rev-vdW-DF2 predicts that a neutral antimony-site vacancy (V_Sb) (site 1 of 4) in AlIn2PSb2 (space group P3m1) (48-atom cell) (remark: doubtful) has a total magnetization of the cell of 0.458 μ_B and a largest local magnetic moment (spin contribution) of 0.037 μ_B.
DFT (r2SCAN) gives the (110) surface of YZr2Zn (space group P4mm) (7.0 Å film) a surface energy of 1.3 J/m².
HISS gives a (10-11) slab of FeNi6 (space group R-3) (12.3 Å film) (remark: doubtful) a work function Φ of 4.2 eV.
optB88-vdW predicts that a neutral bromine-site vacancy (V_Br) in BrHNa2O (space group P21/m) (30-atom cell) (remark: doubtful: the moment doesn't fit the electron count, so bands are partly filled on this k-mesh) has a total magnetization of the cell of 0.889 μ_B and a largest local magnetic moment (spin contribution) of 0.110 μ_B.
evGW0@r2SCAN predicts that a neutral oxygen-site vacancy (V_O) in B2HgO6Sn (space group R-3) (40-atom cell) has a calculated max. energy gap near E_F of 3.660 eV and a calculated electronic gap between occupied and empty levels of 3.660 eV.
DFT (PBEsol) gives O8Pd3Zn2 (space group C2/m) a speed of sound (shear waves, polycrystal) of 2.056 km/s and a Debye temperature Θ_D from the average sound velocity of 310.3 K.
DFT (r2SCAN) predicts that neutral interstitial nitrogen (N_i) in N2WZr (space group P-6m2) (32-atom cell) has a density of states within about 0.4 eV of the Fermi energy of 0.344 states/eV per atom.
PBEsol+SOC predicts that MgRh2Ta (space group P4/mmm) has an incompressibility of 131 GPa.
hybrid DFT (HSE06) predicts that the (010) surface of CaLaNiCu (space group Amm2) (7.9 Å film) has a density of states within about 0.2 eV of the Fermi energy of 0.720 states/eV per atom.
DFT (r2SCAN) gives a (11-20) slab of MoN2Nb (space group P63/mmc) (5.8 Å film) a density of states within about 0.2 eV of the Fermi energy of 0.424 states/eV per atom.
DFT (PBEsol) predicts that a neutral magnesium-site vacancy (V_Mg) (site 1 of 2) in H16Mg7Ti (space group Fm-3m) (24-atom cell) has a density of states within about 0.4 eV of the Fermi energy of 0.201 states/eV per atom, a total magnetization of the cell of 0.922 μ_B and a largest local magnetic moment (spin contribution) of 0.388 μ_B.
PET-OMat-S (machine-learned potential) gives an antimony dopant on a germanium site (Sb_Ge) (site 2 of 3) in Ge4InPd3Sr2 (space group C222) (1 in 12) a substitution energy of -0.1 eV.
r2SCAN+rVV10 gives an arsenic dopant on a selenium site (As_Se) in AlCu2InS2Se2 (space group C2) (1 in 10) a calculated max. energy gap near E_F of 0.806 eV and a calculated electronic gap between occupied and empty levels of 0.000 eV.
hybrid DFT (HSE06) gives a neutral titanium-site vacancy (V_Ti) in N6Sc3TaTi2 (space group C2/m) (36-atom cell, from the pure elements) (remark: doubtful: it includes the strain energy of another functional's geometry) a formation energy E_f of 3.4 eV.
DFT (r2SCAN) gives a neutral tin-site vacancy (V_Sn) in PdSe3Sn (space group C2/m) (30-atom cell) (remark: doubtful) a total magnetization of the cell of 2 μ_B.
PBEsol+DMFT predicts that a (100) slab of GeNiPt5Si2 (space group I-4m2) (3.9 Å film) has a maximum long-time d-shell magnetic moment in the paramagnetic phase of 0.230 μ_B, a largest instantaneous d-shell moment m_inst of 1.007 μ_B and a quasiparticle mass enhancement factor m*/m_b of 1.246.
hybrid DFT (HSE06) predicts that a neutral zinc-on-gallium antisite (Zn_Ga) in GaIr2Zn (space group P4/mmm) (32-atom cell, from the pure elements) (remark: doubtful: it includes the strain energy of another functional's geometry) has a formation energy E_f of 0.9 eV.
hybrid DFT (HSE06) predicts that a bromine dopant on a tellurium site (Br_Te) in Ga2MgTe4 (space group I-4) (1 in 20) has a calculated max. energy gap near E_F of 1.678 eV and a calculated electronic gap between occupied and empty levels of 0.000 eV.
DFT (PBEsol) gives a (110) slab of Cu2GeHgS2Te2 (space group Fmm2) (11.6 Å film) a valence band maximum below the vacuum level of 5.2 eV.
r2SCAN+SOC gives a bismuth dopant on a zirconium site (Bi_Zr) in HfN4NbZr2 (space group P4/mmm) (1 in 8) a substitution energy of 8.6 eV.
DFT (PBEsol) predicts that Ga3Nb2Ti (space group P2/m) has a density of states within about 0.4 eV of the Fermi energy of 0.484 states/eV per atom.
DFT (LDA) predicts that an arsenic dopant on a lead site (As_Pb) (6-fold site) in minium (O4Pb3) (1 in 12) (remark: doubtful: it includes the strain energy of another functional's geometry) has a substitution energy of -0.4 eV.
hybrid DFT (HSE06) gives a hafnium dopant on a scandium site (Hf_Sc) (8-fold site) in Ge3Sc5 (space group P63/mcm) (1 in 20) a density of states within about 0.4 eV of the Fermi energy of 0.438 states/eV per atom.
vdW-DF3-opt2 predicts that Zn substituting for Al in Sc5In2Al (space group Fmmm) (1 in 4) has a density of states within about 0.4 eV of the Fermi energy of 1.217 states/eV per atom.
PET-OMAD-S (machine-learned potential) gives Al3GaPt10Y2 (space group Amm2) a cell volume per atom of 16 A^3/atom.
DFT (r2SCAN) predicts that Co2MoTi3 (space group P4/mmm) has an a of 3.040 angstrom, a c of 8.986 angstrom, a theoretical density of 7.145 g/cm^3, an average distance from each atom to its closest neighbor of 2.604 angstrom and a minimum atomic pair distance r_min of 2.558 angstrom.
PBEsol+DMFT gives Lu substituting for Ca in CaV2O5 (space group P21/m) (1 in 4) a maximum long-time d-shell magnetic moment in the paramagnetic phase of 1.219 μ_B and a largest instantaneous d-shell moment m_inst of 1.728 μ_B.
DFT (PBEsol) predicts that an iridium dopant on a silicon site (Ir_Si) (site 2 of 5) in 15R-CSi (1 in 20) has a substitution energy of 4.6 eV.
HSE06+D3(BJ) predicts that a neutral carbon-on-iodine antisite (C_I) in CI2Y2 (space group R-3m) (35-atom cell) has a calculated max. energy gap near E_F of 0.598 eV and a calculated electronic gap between occupied and empty levels of 0.000 eV.
r2SCAN+rVV10 gives a neutral manganese-site vacancy (V_Mn) in CoMnP6 (space group C2/m) (32-atom cell) a density of states within about 0.4 eV of the Fermi energy of 0.312 states/eV per atom, a spin polarisation in the vicinity of the Fermi level of -36.05 %, a total magnetization of the cell of 7.25 μ_B and a largest local magnetic moment (spin contribution) of 2.759 μ_B.
WC predicts that a (10-10) slab of Ca2Ge3Pd6 (space group P-62m) (6.3 Å film) has a density of states within about 0.2 eV of the Fermi energy of 0.465 states/eV per atom.
DFT (r2SCAN) predicts that a tin dopant on a gallium site (Sn_Ga) in GaLiSe4Zn2 (space group I-42m) (1 in 4) (remark: doubtful) has a total magnetization of the cell of 0.111 μ_B and a largest local magnetic moment (spin contribution) of 0.020 μ_B.